Formula, Space group, System, Theory, Result
Pt3Pd5, I-4m2, -, EAM (force field), Voigt–Reuss–Hill shear modulus 62.52 GPa; modulus of elasticity (Hill average) 173.3 GPa; second-order elastic constant C11 306.6 GPa; second-order elastic constant C12 226.6 GPa; second-order elastic constant C13 226.8 GPa; second-order elastic constant C33 305.7 GPa
RuRh4Si5, Cmmm, -, PET-OMat-S (machine-learned potential), Voigt–Reuss–Hill shear modulus 44.88 GPa; modulus of elasticity (Hill average) 125.6 GPa; ν (Hill average) 0.399; polycrystalline longitudinal sound velocity 5.674 km s⁻¹; shear sound speed (polycrystalline) 2.326 km s⁻¹; θD from the mean sound velocity 332.7 K
NbCu2Al, P4/mmm, -, PET-OMat-S (machine-learned potential), Voigt–Reuss–Hill shear modulus 64.26 GPa; modulus of elasticity (Hill average) 168.3 GPa; second-order elastic constant C11 194.5 GPa; second-order elastic constant C12 124.4 GPa; second-order elastic constant C13 125.6 GPa; second-order elastic constant C33 183.5 GPa
CaMg5Se6, C2/m, -, PET-MAD-S 1.6 (machine-learned potential), Voigt–Reuss–Hill shear modulus 41.71 GPa; modulus of elasticity (Hill average) 102.4 GPa; ν (Hill average) 0.227; polycrystalline longitudinal sound velocity 5.369 km s⁻¹; shear sound speed (polycrystalline) 3.191 km s⁻¹; θD from the mean sound velocity 378.5 K
NaLiInGaS4, P1, -, MACE-MPA-0 (machine-learned potential), Voigt–Reuss–Hill shear modulus 11.70 GPa; modulus of elasticity (Hill average) 31.04 GPa; highest Gamma-point phonon wavenumber of the calculated cell 416.4 cm^-1; ΔE vs. I-4 order 74.72 meV per atom; ν (Hill average) 0.327; polycrystalline longitudinal sound velocity 3.971 km s⁻¹
Fe3PtPdNi7, Pmmm, -, SevenNet-l3i5 (machine-learned potential), Voigt–Reuss–Hill shear modulus 81.50 GPa; modulus of elasticity (Hill average) 216.6 GPa; ν (Hill average) 0.329; polycrystalline longitudinal sound velocity 5.582 km s⁻¹; shear sound speed (polycrystalline) 2.821 km s⁻¹; θD from the mean sound velocity 412.6 K
RaSr2RhO5, Immm, -, PET-MAD-S 1.6 (machine-learned potential), Voigt–Reuss–Hill shear modulus 55.70 GPa; modulus of elasticity (Hill average) 139.0 GPa; ν (Hill average) 0.248; polycrystalline longitudinal sound velocity 4.869 km s⁻¹; shear sound speed (polycrystalline) 2.819 km s⁻¹; θD from the mean sound velocity 374.6 K
CaFeNiSi2, I-4m2, -, MACE-MPA-0 (machine-learned potential), Voigt–Reuss–Hill shear modulus 65.61 GPa; modulus of elasticity (Hill average) 162.5 GPa; second-order elastic constant C11 194.2 GPa; second-order elastic constant C12 39.89 GPa; second-order elastic constant C13 73.36 GPa; second-order elastic constant C33 170.0 GPa
Tl2S5, C2/m, -, PET-MAD-S 1.6 (machine-learned potential), Voigt–Reuss–Hill shear modulus 8.89 GPa; modulus of elasticity (Hill average) 23.76 GPa; ν (Hill average) 0.336; polycrystalline longitudinal sound velocity 2.578 km s⁻¹; shear sound speed (polycrystalline) 1.281 km s⁻¹; θD from the mean sound velocity 146.5 K
TiSi4C5, R3m, -, MACE-MPA-0 (machine-learned potential), Voigt–Reuss–Hill shear modulus 115.1 GPa; modulus of elasticity (Hill average) 290.0 GPa; second-order elastic constant C11 385.0 GPa; second-order elastic constant C12 132.2 GPa; second-order elastic constant C13 97.53 GPa; second-order elastic constant C33 385.3 GPa
Ni2MnSb, P42/mmc, -, PET-OMat-S (machine-learned potential), Voigt–Reuss–Hill shear modulus 30.09 GPa; modulus of elasticity (Hill average) 83.33 GPa; highest Gamma-point phonon wavenumber of the calculated cell 238.6 cm^-1; ΔE vs. Fm-3m order 133.0 meV per atom; ν (Hill average) 0.385; polycrystalline longitudinal sound velocity 4.351 km s⁻¹
Pt5InGe, P4/mmm, -, PET-OMAD-S (machine-learned potential), Voigt–Reuss–Hill shear modulus 67.17 GPa; modulus of elasticity (Hill average) 181.5 GPa; second-order elastic constant C11 270.5 GPa; second-order elastic constant C12 178.7 GPa; second-order elastic constant C13 165.6 GPa; second-order elastic constant C33 268.5 GPa
Sc3Sn, Pm-3m, -, SevenNet-0 (machine-learned potential), Voigt–Reuss–Hill shear modulus 12.73 GPa; modulus of elasticity (Hill average) 35.97 GPa; second-order elastic constant C11 81.36 GPa; second-order elastic constant C12 62.88 GPa; second-order elastic constant C44 15.78 GPa; ν (Hill average) 0.413
B2Al4N5As, P3m1, -, PET-OMat-S (machine-learned potential), Voigt–Reuss–Hill shear modulus 37.03 GPa; modulus of elasticity (Hill average) 96.03 GPa; second-order elastic constant C11 283.6 GPa; second-order elastic constant C12 132.5 GPa; second-order elastic constant C13 8.03 GPa; second-order elastic constant C33 67.71 GPa
LaPtSbO6, P-31m, -, SevenNet-0 (machine-learned potential), Voigt–Reuss–Hill shear modulus 36.20 GPa; modulus of elasticity (Hill average) 97.60 GPa; highest Gamma-point phonon wavenumber of the calculated cell 635.5 cm^-1; ΔE vs. P312 order 22.18 meV per atom; ν (Hill average) 0.348; polycrystalline longitudinal sound velocity 4.699 km s⁻¹
C5H3At2N, Fmm2, in the C5H3I2N lattice, rVV10, Voigt–Reuss–Hill shear modulus 6.69 GPa; modulus of elasticity (Hill average) 18.07 GPa; ν (Hill average) 0.350
MgCdHg2S4, Pmm2, in the MgCdHg2Se4 lattice, DFT-r2SCAN, Voigt–Reuss–Hill shear modulus 18.60 GPa; modulus of elasticity (Hill average) 46.42 GPa; ν (Hill average) 0.248; polycrystalline longitudinal sound velocity 3.385 km s⁻¹; shear sound speed (polycrystalline) 1.960 km s⁻¹
TiNbSi2As2, P4mm, -, PET-OMAD-S (machine-learned potential), Voigt–Reuss–Hill shear modulus 91.99 GPa; modulus of elasticity (Hill average) 225.7 GPa; second-order elastic constant C11 237.8 GPa; second-order elastic constant C12 97.01 GPa; second-order elastic constant C13 77.95 GPa; second-order elastic constant C33 257.5 GPa
Zr6IrSe2, P-62m, -, SevenNet-l3i5 (machine-learned potential), Voigt–Reuss–Hill shear modulus 34.46 GPa; modulus of elasticity (Hill average) 94.41 GPa; second-order elastic constant C11 158.9 GPa; second-order elastic constant C12 103.3 GPa; second-order elastic constant C13 104.7 GPa; second-order elastic constant C33 147.1 GPa
InTlBr6, R-3, -, DFT-r2SCAN, Voigt–Reuss–Hill shear modulus 12.48 GPa; modulus of elasticity (Hill average) 31.80 GPa; second-order elastic constant C11 35.60 GPa; second-order elastic constant C12 12.23 GPa; second-order elastic constant C13 17.81 GPa
Ca4PdS6, R-3c, -, SevenNet-l3i5+D3(BJ) (machine-learned potential), Voigt–Reuss–Hill shear modulus 24.46 GPa; modulus of elasticity (Hill average) 64.28 GPa; second-order elastic constant C11 88.02 GPa; second-order elastic constant C12 45.68 GPa; second-order elastic constant C13 37.91 GPa; second-order elastic constant C33 99.27 GPa
Ba3GeO, Pm-3m, -, DFT (LDA), Voigt–Reuss–Hill shear modulus 28.67 GPa; modulus of elasticity (Hill average) 71.36 GPa; second-order elastic constant C11 95.26 GPa; second-order elastic constant C12 22.21 GPa; second-order elastic constant C44 24.37 GPa; ν (Hill average) 0.245
BaSrPb2S4, P2/m, in the BaSrPb2Se4 lattice, PET-MAD-S 1.6 (machine-learned potential), Voigt–Reuss–Hill shear modulus 24.03 GPa; modulus of elasticity (Hill average) 58.21 GPa; ν (Hill average) 0.211; polycrystalline longitudinal sound velocity 3.610 km s⁻¹; shear sound speed (polycrystalline) 2.184 km s⁻¹; θD from the mean sound velocity 227.2 K
BaSc4Ga5, P4/mmm, -, PET-OMAD-S (machine-learned potential), Voigt–Reuss–Hill shear modulus 26.40 GPa; modulus of elasticity (Hill average) 69.61 GPa; second-order elastic constant C11 71.16 GPa; second-order elastic constant C12 61.11 GPa; second-order elastic constant C13 55.90 GPa; second-order elastic constant C33 87.69 GPa